Calculated properties

1. (101) tetragonal Bi<sub>2</sub>O<sub>2</sub>Se surface in I4/mmm, 11.1 Å thick layer: WC (remark: doubtful: it includes the strain energy of another functional's geometry) specific surface energy 0.50 J m⁻²
2. (0001) trigonal Te surface in P3<sub>2</sub>21, 11.9 Å thick layer: DFT (PBE) (remark: doubtful: it includes the strain energy of another functional's geometry) specific surface energy 0.21 J m⁻²
3. TaPtAl2 in Pmc21, (010) surface, 5.7 Å film: DFT (PBEsol) specific surface energy 2.44 J m⁻²
4. (001) orthorhombic CuW surface in Cmme, 8.0 Å thick layer: DFT (PBE) (remark: doubtful: it includes the strain energy of another functional's geometry) specific surface energy 3.61 J m⁻²
5. (001) orthorhombic HfTa<sub>2</sub>Si<sub>6</sub> surface in C222, 6.6 Å thick layer: DFT (PBEsol) specific surface energy 2.60 J m⁻²
6. (110) cubic BiLiMg surface in F-43m, 7.0 Å thick layer: PET-OMat-S (machine-learned potential) (remark: doubtful: the cells may differ in a second way, such as a distortion that only some of them made, so their differences needn't come from the stated change) specific surface energy 0.41 J m⁻²
7. (110) B2 SiRu surface, 10.3 Å thick layer: DFT (PBEsol) specific surface energy 1.92 J m⁻²
8. (100) orthorhombic Sn<sub>8</sub>ZnNi surface in C222, 9.7 Å thick layer: PET-OMat-S (machine-learned potential) specific surface energy 0.50 J m⁻²
9. nisbite (NiSb<sub>2</sub>), (010) surface, 6.4 Å thick layer: MACE-MPA-0 (machine-learned potential) specific surface energy 0.60 J m⁻²
10. (100) tetragonal Ta<sub>3</sub>Ga<sub>2</sub> surface in P4/mbm, 13.7 Å thick layer: PET-OMAD-S (machine-learned potential) specific surface energy 2.78 J m⁻²
11. (10-10) trigonal Zr<sub>3</sub>CN<sub>2</sub> surface in P-3m1, 5.6 Å thick layer: SevenNet-0 (machine-learned potential) specific surface energy 2.23 J m⁻²
12. MgCdZnO3 in P3m1, (11-20) surface, 7.7 Å film: MACE-MPA-0 (machine-learned potential) specific surface energy 1.32 J m⁻²
13. CuSe2 in Pnnm, (110) surface, 7.9 Å film: LDA (VWN) (remark: doubtful: it includes the strain energy of another functional's geometry) specific surface energy 0.71 J m⁻²
14. CoPdGeSi in P4mm, (110) surface, 9.3 Å film: DFT-LDA (remark: doubtful: it includes the strain energy of another functional's geometry) specific surface energy 1.26 J m⁻²
15. (110) orthorhombic TaTiSi<sub>4</sub> surface in F222, 6.2 Å thick layer: SevenNet-l3i5 (machine-learned potential) specific surface energy 2.29 J m⁻²
16. (110) ZnTe surface, 8.7 Å thick layer: bond-order (force field) specific surface energy 0.74 J m⁻² [experiment: surface energy = 0.56 J/m² ((110) face, fracture energy, fracture experiments)]
17. Hf2ZrC3 in P-3m1, (10-10) surface, 8.5 Å film: SevenNet-0 (machine-learned potential) specific surface energy 3.63 J m⁻²
18. InGaSb2 in P3m1, (11-20) surface, 4.5 Å film: DFT (PBE) (remark: doubtful: it includes the strain energy of another functional's geometry) specific surface energy 0.27 J m⁻²
19. Ti2CuAl in Pmmm, (110) surface, 6.9 Å film: WC (remark: doubtful: it includes the strain energy of another functional's geometry) specific surface energy 1.90 J m⁻²
20. NaYS2 in R-3m, (11-20) surface, 8.0 Å film: DFT (PBE) specific surface energy 0.77 J m⁻²
21. WMoGe2Si2 in Cmmm, (010) surface, 4.0 Å film: DFT (PBE) specific surface energy 1.74 J m⁻²
22. (010) orthorhombic Cu<sub>5</sub>Pt surface in Cmmm, 10.8 Å thick layer: DFT (PBEsol) specific surface energy 1.91 J m⁻²
23. (11-20) rhombohedral In<sub>2</sub>PSb surface in R-3m, 8.0 Å thick layer: r2SCAN meta-GGA (remark: doubtful: it includes the strain energy of another functional's geometry) specific surface energy 0.55 J m⁻²
24. C49 TiSi2 in Cmcm, (100) surface, 3.5 Å film: optB88-vdW (remark: doubtful: it includes the strain energy of another functional's geometry) specific surface energy 2.16 J m⁻²